Crystal, Space group, System, experiment, Method, Remark, Result
Zn₈SnMgO₁₀, "P4̄, #81", -, -, SevenNet-l3i5 (machine-learned potential), -, Voigt–Reuss–Hill shear modulus 26.24 GPa; VRH Young's modulus 73.21 GPa; frequency of the highest optical mode at Γ in the computed cell 497.1 1/cm; energy relative to the composition-weighted average of MgZn₄O₅ and SnZn₄O₅ in their I4̄ forms 3.445 meV per atom
Hf2CoAuSn2, R3m, -, -, MACE-MPA-0 (machine-learned potential), -, min. optical phonon freq. at Γ (imag. as negative) 74.51 1/cm
L12 Fe₃Al, -, "(111)-oriented surface, 10.4-Å-thick slab", -, PBE, doubtful: it includes the strain energy of another functional's geometry, specific surface energy 2.07 J m⁻²
ordered Ga₀.₅Al₀.₅Sb, "R3m, #160", "(112̄0)-oriented surface, 10.9-Å-thick slab", -, PBE, -, ionisation energy 4.51 eV
ReWS₃Te, "P2₁/m, #11", -, -, r2SCAN+rVV10, -, atomic volume 20.0 Å³ per atom
AlCuNi₆, "P4/mmm, #123", "substitutional palladium impurity at the copper site, on 1 of 4 sublattice sites", -, PBEsol, -, a-axis length 3.514 Å; lattice parameter c 7.037 Å; mean dopant-site bond length (CN = 12) 2.511 Å; relative change in mean atomic volume 1.043 %
fluorite-type cobalt disilicide, "Fm3̄m, #225", "neutral interstitial cobalt, 24-atom simulation cell", -, PBEsol, -, N(E) within ~0.4 eV of E_F 0.348 states/eV per atom
silicon carbide, "R3m, #160", "(112̄0)-oriented surface, 7.7-Å-thick slab", SiC (phase not stated): mean surface energy 2.8 J/m² (ceramic), r2SCAN, -, specific surface energy 2.99 J m⁻²
NiPtFeMn, "R3m, #160", -, -, MACE-MPA-0 (machine-learned potential), not the ground state, Voigt–Reuss–Hill shear modulus 61.07 GPa; VRH Young's modulus 158.8 GPa; C11 242.0 GPa; C12 85.39 GPa; C13 65.43 GPa; C33 276.6 GPa
bismuth orthovanadate, "P4/nbm, #125", "(100)-oriented surface, 11.2-Å-thick slab", -, PBEsol, -, EA 5.37 eV
Ge₃N₂O₃, "Cmcm, #63", -, -, MACE-MPA-0+D3(BJ) (machine-learned potential), -, elastic Debye temperature θ_D 582.6 K
Zr₄H₇O, "P4̄3m, #215", -, -, PBEsol, doubtful, N(E) within ~0.4 eV of E_F 0.284 states/eV per atom
VHfS₄, "C2/m, #12", "atomically thin sheet, 1-layer", -, PBEsol, -, N(E) within ~0.2 eV of E_F 0.489 states/eV per atom; spin polarization near E_F 85.42 %; largest on-site spin moment 1.005 μ_B
chalcopyrite In₀.₅Ga₀.₅P, -, -, -, SevenNet-l3i5 (machine-learned potential), -, heat of formation -0.32 eV per atom
ordered Hf₀.₂₅Zr₀.₂₅Ti₀.₅N, "I4/mmm, #139", "substitutional molybdenum impurity at the hafnium site, on 1 of 4 sublattice sites", -, PBE, doubtful: it includes the strain energy of another functional's geometry, energy of substitution 3.09 eV
ordered Ta₀.₅Nb₀.₅As₀.₅P₀.₅, "Imm2, #44", "(010)-oriented surface, 3.4-Å-thick slab", -, PBE, -, average nearest-neighbor distance ⟨d_NN⟩ 2.458 Å; film thickness t from the outermost nuclear positions 4.778 Å; shortest interatomic distance d_min 2.416 Å